Computed values

zinc-blende SiGe (F-43m), Pd on Si's site, an ordered alloy, charge +1, spin 1/2, about C3v symmetry, nucleus: Pd with 4 Ge at 2.43 to 2.45 Å, part of the defect, 2.43 Å from the atom with the most spin
functional: HSE06 hybrid DFT
remark: transition-metal guests' couplings missed their lab check; sensitive to the k-mesh; rough, as it's sensitive to the k-mesh; the orbital term is left out, and may be large
principal ¹⁰⁵Pd hyperfine value (smallest in size): 25.2 MHz
principal ¹⁰⁵Pd hyperfine value (middle in size): 25.2 MHz
principal ¹⁰⁵Pd hyperfine value (largest in size): -41.1 MHz
core-polarization part of the isotropic ¹⁰⁵Pd hyperfine coupling: 3.13 MHz